Crystal  Symmetry  System  Method  Remark  ΔE$_{sub}$ [eV]
Ga2SiS  I-42d  Ge substituting for Ga, 1 in 20  LDA  doubtful: it includes the strain energy of another functional's geometry  1.27
tetragonal Al$_{4}$Pd$_{3}$Ca$_{2}$Ge  P-4m2, No. 115  Sr at the Ca position ($\mathrm{Sr_{Ca}}$), 1 in 8  GAM  doubtful: it includes the strain energy of another functional's geometry  0.12
rhombohedral Cd$_{6}$S$_{5}$Se  R3, No. 146  Ga at the Cd position ($\mathrm{Ga_{Cd}}$) (site 1 of 4), 1 in 12  r2SCAN+D4  doubtful  1.20
monoclinic ordered Ga$_{1.5}$Al$_{0.5}$Se$_{0.5}$Te$_{2.5}$  Cm, No. 8  Sb at the Se position ($\mathrm{Sb_{Se}}$), 1 in 5  LDA  doubtful: it includes the strain energy of another functional's geometry  1.42
chalcopyrite GaCuSe$_{2}$  I-42d, No. 122  Bi at the Se position ($\mathrm{Bi_{Se}}$), 1 in 16  MACE-MPA-0 (machine-learned potential)  -  1.80
triclinic InCuBrI$_{3}$  P1, No. 1  Cd at the In position ($\mathrm{Cd_{In}}$), 1 in 5  LDA  doubtful: it includes the strain energy of another functional's geometry  0.77
CdSe  Fm-3m  S substituting for Se, 1 in 27  mBEEF  doubtful: it includes the strain energy of another functional's geometry  -0.13
trigonal In$_{3}$AuNi$_{2}$Y$_{3}$  P31m, No. 157  Sc at the Y position ($\mathrm{Sc_{Y}}$), 1 in 9  r2SCAN  -  0.32
ZrMo2VS8  Imm2  In substituting for Mo, 1 in 4  r2SCAN  doubtful: it includes the strain energy of another functional's geometry  4.38
tetragonal Co$_{9}$GdSi$_{2}$  I4$_{1}$/amd, No. 141  Pd at the Co position ($\mathrm{Pd_{Co}}$) (12-fold site), 1 in 18  PBEsol  -  -0.41
Ti5Si4  P41212  Sb substituting for Si (site 2 of 2), 1 in 16  N12  doubtful: it includes the strain energy of another functional's geometry  1.14
hexagonal SiO$_{2}$  P6$_{3}$22, No. 182  Pb at the Si position ($\mathrm{Pb_{Si}}$), 1 in 12  PBEsol  -  7.57